Calculated properties

crystal	symmetry	case	functional	remark	result
amorphous SiO$_2$ after drying, with 1.4 free OH/nm² and exposed, strained Si centers	-	C atom (bonded to 3 H and C) of intact adsorbed BuOH, coverage 0.69 × 10¹⁴ cm⁻²	PBEsol ΔSCF on r2SCAN+rVV10 geometries	its lab check passed, but had no case like this; one small patch, and a learned potential made the glass; the surface is metastable, as it has a lower form	E$_B$(C 1s) (adsorbate-free surface E$_{vac}$ = 0, calibrated to one experimental line) 290.51 eV
a-Al$_2$O$_3$ with F coverage of 7.2 nm⁻²	-	surface Al atom (bonded to F and 4 O, and to N of the adsorbate; 1.7 Å below the adsorbate-free surface's top heavy atom) beside intact adsorbed NH3, coverage 0.90 × 10¹⁴ cm⁻²	HSE06 ΔSCF on r2SCAN+rVV10 geometries	its lab check passed, but had no case like this; one small patch, and a learned potential made the glass; the surface is metastable, as it has a lower form; a bond of the surface opens	XPS chemical shift of Al 2p3/2 from the substrate component 0.52 eV
rutile titanium dioxide	P4$_2$/mnm	$\mathrm{Fe_{Ti}}$, charge -2, spin 2, about D2h symmetry	PBEsol on HSE06 geometries	-	total iron spin population 3.55 electrons; total oxygen spin population 0.38 electrons; total titanium spin population 0.07 electrons
4H-SiC	P63mc	interstitial B, 4H polytype, charge 0, spin 1/2, about Cs symmetry, nucleus: Si with 4 C at 1.86 to 1.90 Å, 4.38 Å from the atom with the most spin, mean of 2 alike	PBEsol on HSE06 geometries	this charge is never the stable one	integrated spin magnetization in the atom's Voronoi volume 0.009 electrons
F_O in amorphous In-Ga oxide (In:Ga = 1:2)	-	total charge +1, fluoride configuration, F bonded 1.98 Å from one Ga and 2.00 Å from another	DFT-r2SCAN	a learned potential made the glass	highest harmonic vibrational frequency of the defect atoms (host fixed) 358 1/cm; Bader charge of that F -0.79 e
polar orthorhombic Hf$_{0.5}$Zr$_{0.5}$O$_2$ with Sn substituting for 6.25% of the cations	-	(001) growth plane, -2% biaxial strain, disorder represented by a single quasi-random Hf$_{15}$Zr$_{15}$Sn$_2$O$_{64}$ supercell	r2SCAN+rVV10	-	ECN of Sn 6.7; average bond distance of Sn to its bonded neighbors 2.106 angstrom; ECN of Hf 6.8; average bond distance of Hf to its bonded neighbors 2.117 angstrom; ECN of Zr 6.8; average bond distance of Zr to its bonded neighbors 2.130 angstrom
zinc-blende InP	F-43m	vacancy of P, charge -1, atom: In with 3 P at 2.59 to 2.74 Å and 1 In at 3.04 Å, 2.2 Å from the defect	DFT-r2SCAN	the vacancy's electrons may be shared out unevenly	ground-state q$_{Bader}$(In) 0.58 e; In Bader charge variation ΔQ with respect to the perfect lattice -0.24 e
atomic Cl adsorbed on hydroxylated monoclinic HfO2(-111), with 2.3 terminal OH, 2.3 bridging OH and 2.3 H2O per nm²	-	coverage of 0.76 × 10¹⁴ cm⁻²	r2SCAN+rVV10	-	substrate deformation energy E$_{def}$,sub 0.53 eV; adsorbate-surface interaction energy E$_{int}$ at the adsorbed geometry -1.94 eV; nonlocal dispersion contribution to the adsorption energy -0.17 eV; zero-point energy change upon adsorption (ΔZPE) 0.03 eV; highest harmonic vibrational frequency of the adsorbate 238 1/cm
Al(C$_2$H$_5$)$_3$F(a) → Al(C$_2$H$_5$)$_2$F(a) + C$_2$H$_5$(a), RhAl(110), Al/Rh termination	-	-	harmonic transition-state theory on RPBE//rev-vdW-DF2	a bond is so stretched that an adsorbate may be little more than its pieces	lg(k$_{fwd}$/s⁻¹) at 200 °C 12.9; lg(k$_{fwd}$/s⁻¹) at 300 °C 13.0; lg(k$_{fwd}$/s⁻¹) at 400 °C 13.0
monoclinic ZrO$_2$ with a fluorinated (001) face carrying bridging fluorine at an areal density of 7.5 nm⁻²	-	surface F atom (bonded to 2 Zr; 0.6 Å below the surface's top heavy atom; one of 4 alike)	HSE06 ΔSCF on r2SCAN+rVV10 geometries	its lab check passed, but had no case like this	E$_B$(F 1s) (E$_{vac}$ = 0, calibrated to one experimental line) 691.13 eV
bare molybdenum(110)	-	reaction [C5H4N]* + Mo(PhEt)2 → [C5H4N]Mo(PhEt)* + PhEt (Mo(PhEt)2 = bis(ethylbenzene)molybdenum) at a full inhibitor layer of pyridine (bound by pyridine → C5H4N* + ½ H2; 4.6 per nm²), 1.54 nm² surface unit cell	rev-vdW-DF2//r2SCAN+rVV10	not checked against measurements; a structure isn't fully relaxed; from a constrained structure, not a true saddle	E$_{TS}$ relative to the separated reactants 2.51 eV; E$_a$ from the adsorbed state 3.18 eV
a free-standing (100) film of 6 cation layers cut from α-PbO2-type (Pbcn) SnO2	-	indexed on a 4.7 × 5.7 × 5.2 Å cell, bare	one-shot HSE06 on r2SCAN+rVV10 orbitals and geometries	not checked against measurements; a one-shot gap may be too wide; the k-mesh can miss a band edge	electron affinity measured from the bulk E$_C$ to the mean of the two surface vacuum levels 6.61 eV
wz-GaN:Zn,Nb with 25% Zn and 12.5% Nb as percentages of all cation sites	-	0 GPa, Ga$_{30}$Zn$_{12}$Nb$_6$N$_{48}$ quasirandom supercell, single configuration, one polar domain	r2SCAN+rVV10	not checked against measurements	stiffness matrix element C11 296 GPa; stiffness matrix element C12 132 GPa; stiffness matrix element C13 107 GPa; stiffness matrix element C33 300 GPa; stiffness matrix element C44 74 GPa
defective WZ ZnO with an uncompensated vacancy fraction of 2.08% on the O sublattice	-	Zn$_{48}$O$_{47}$ periodic cell, no epitaxial constraint, relaxed lattice	r2SCAN+rVV10	not checked against measurements	lattice parameter a 3.215 angstrom; lattice constant c 5.181 angstrom
orthorhombic zirconium disilicide (ZrSi$_2$)	Cmcm	$\mathrm{H_{i}}$, ground-state configuration, H adjacent to 2 Si and 2 Zr	DFT-r2SCAN	-	QTAIM atomic charge q(H) -0.67 e; H Bader volume 5.1 Å³
single adatom of Ru on W(110) with one quarter of its top-layer sites taken by Ni	-	-	DFT-PBEsol	not checked against measurements; the added element's arrangement is assumed	adatom migration barrier for hopping in the most favourable direction 0.951 eV; exchange diffusion barrier with a surface atom 1.202 eV
stack of MoS2, MoS2 and WS2 (bottom to top) in AbA BaB CbC stacking	-	stacking notation starts at the bottom, capitals mark anions, common in-plane lattice imposed on the layers	r2SCAN+rVV10	not checked against measurements	fraction of the CBM state localized on layer 2 from the bottom 100 %; fraction of the CBM state localized on layer 3 from the bottom 0.00 %
SiBrCl(ads) → SiBr(ads) + Cl(ads) on hexagonal MoSi$_2$(10-11) (Si termination)	-	-	rev-vdW-DF2	not checked against measurements	reaction energy E$_{rxn}$, non-interacting separate adsorbates -0.48 eV
N2O adsorbed on bare wurtzite ZnO(10-10)	-	coverage 0.75 per nm², intact	ωB97M-V//r2SCAN+rVV10	-	adsorption energy (negative if bound) -0.46 eV
gas-phase abstraction Hf(N(CH3)2)4 + H → Hf(CH3NCH2)(N(CH3)2)3 + H2	-	-	r2SCAN-D4//ωB97X-D3(BJ)	the same calculation in ωB97M-V missed its lab check on activation energies	enthalpy barrier at 298 K with respect to the free reactants on the doublet potential energy surface -21.4 kJ mol⁻¹
wurtzite gallium nitride	-	$\mathrm{Mn_{Ga}}$, charge 0, spin 2, about C3v symmetry, nucleus: Ga with 4 N at 1.93 to 1.96 Å, 3.19 Å from the atom with the most spin, mean of 6 alike	DFT-HSE06	the sign means little, as η is near 1	e²qQ/h for ⁶⁹Ga 4.47 MHz; nuclear quadrupole coupling asymmetry η 0.96
a-InGaZnO$_4$ (cooling rate 270 K/ps)	-	O atom (bonded to 1 In, 1 Ga and 1 Zn; 2.69 Å from the defect) at an O vacancy holding one H (charge -1; as H on metal; the missing O was bonded to 2 In, 1 Ga and 1 Zn; nearest metals Ga at 1.8 Å, Zn at 1.9 Å, In at 2.3 Å, In at 3.5 Å and In at 3.6 Å)	DFT-r2SCAN	not checked against measurements; a learned potential made the glass; metals trap two of the electrons, and in HSE06 such forms are almost never as stable as charge +1; includes a lasting rearrangement of the glass; without the cell's charged background, about 0.2 eV higher per unit of positive charge; with the core hole its sign may differ	initial-state chemical shift of the O 1s binding energy from its mean in the defect-free film -0.31 eV; O 1s binding energy shift in the initial-state approximation, relative to the same atom without the defect -0.04 eV
gaseous MgCp(SiH3)	-	-	PBE0-D3(BJ)	-	molecular dipole moment 1.95 D; highest occupied molecular orbital (HOMO) energy -6.88 eV; calculated HOMO-LUMO separation 6.34 eV; zero-point vibrational correction 282.7 kJ mol⁻¹; standard molar entropy at 298 K 359 J/(mol K); harmonic ν̃ of the most intense IR band 804 1/cm
Pd-for-S substitution in a freestanding 2H-phase WS$_2$ monolayer	-	-	DFT-HSE06	a hybrid suits the metal reservoir poorly; a lower bound, as the guest's own compounds aren't counted; not checked against measurements	formation energy of the neutral defect, W-rich, relative to face-centred cubic Pd 1.09 eV; formation energy of the neutral defect, S-rich, relative to face-centred cubic Pd 2.47 eV
amorphous Ta$_2$O$_5$ with 4.7 OH/nm²	-	reaction [C4H9S]* + Ru(EtCp)2 → EtCp* + [C4H9S]Ru(EtCp) (Ru(EtCp)2 = bis(ethylcyclopentadienyl)ruthenium) at a full inhibitor layer of butanethiol (bound by BuSH + OH* → C4H9S* + H2O; 3.1 per nm²), 1.27 nm² surface unit cell	optB88-vdW//r2SCAN+rVV10	not checked against measurements; from a constrained structure, not a true saddle; one patch of a glass that a learned potential made; the slab has a lower form	E$_{TS}$ relative to the separated reactants 1.85 eV; E$_a$ from the adsorbed state 2.92 eV
non-crystalline Ga$_2$O$_3$	-	O atom (bonded to 2 Ga; 1.63 Å from the defect) at interstitial H (charge +1; as a hydroxyl; nearest metals Ga at 2.4 Å, Ga at 2.4 Å, Ga at 2.7 Å, Ga at 2.7 Å and Ga at 2.7 Å)	HSE06 on r2SCAN geometries	such values missed their lab check; a learned potential made the glass	C_Q(¹⁷O) -5.58 MHz
clean (111) surface of aluminum	-	Si atom (in ClH2Si; bonded to 2 H and Cl, and to Al of the surface) of reacted SiH2Cl2 (split into ClH2Si (on Al) and Cl (on Al)), coverage 0.91 × 10¹⁴ cm⁻²	r2SCAN ΔSCF on r2SCAN+rVV10 geometries	its lab check passed, but had no case like this; other products may be lower	binding energy E$_b$ of the silicon 2p3/2 level with respect to the Fermi energy after calibration to one experimental line 100.32 eV
HfO$_2$:Sr (6.25 cat%) in the monoclinic P21/c phase with compensating V_O on 3.12% of sites	-	σ = 0, single SQS configuration, Hf$_{30}$Sr$_2$O$_{62}$	DFT-HSE06	not checked against measurements	calculated electronic band gap (counting any defect levels) 5.11 eV
MgO/BeO superlattice (rock salt, (111) orientation)	-	1 and 1 cation planes in turn, stress-free, space group R32, pseudocubic axes a ≤ b ≤ c	DFT-PBEsol	not checked against measurements; the rock-salt cell is probably only metastable; the structure is a saddle, not a minimum	lattice parameter a 3.975 angstrom; length of lattice vector b 3.975 angstrom; lattice parameter c 3.975 angstrom; volume per formula unit 15.70 Å³; greatest deviation of any interaxial angle from 90° 0.5 degrees
wurtzite GaN with Zn on 4.17% of the cation sites and Ge on 4.17% of the cation sites	-	stress-free, one quasi-random Ga44Zn2Ge2N48 cell, single domain	DFT (LDA)	not checked against measurements	piezoelectric constant e$_{33}$ 0.80 C/m²; piezoelectric constant e$_{31}$ -0.46 C/m²; piezoelectric constant e$_{15}$ -0.32 C/m²; e31,f piezoelectric coefficient of a substrate-clamped film -0.66 C/m²
non-crystalline Cu$_{80}$N$_{20}$	-	structure obtained by quenching the liquid	r2SCAN on PBEsol geometries	some light atoms bonded to each other; partly a metal with trapped N2 molecules; its elements have begun to separate, so it may depend on the cell's size; not fully relaxed; a learned potential made the glass	DOS at the Fermi level 0.25 states/(eV atom)
amorphous Ga-Zn oxide (Ga:Zn = 1:1)	-	Zn atom (neighbours O at 1.93, 1.94, 1.96 and 2.33 Å; nearest metal Zn at 2.89 Å; 2.58 Å from the defect) at interstitial H (charge +1; as a hydroxyl; nearest metals Ga at 2.4 Å, Ga at 2.6 Å, Zn at 2.6 Å, Zn at 2.6 Å and Zn at 2.6 Å)	LAK on r2SCAN geometries	such values missed their lab check; a learned potential made the glass; includes a lasting rearrangement of the glass	⁶⁷Zn C_Q 40.9 MHz; asymmetry parameter of the nuclear quadrupole interaction 0.33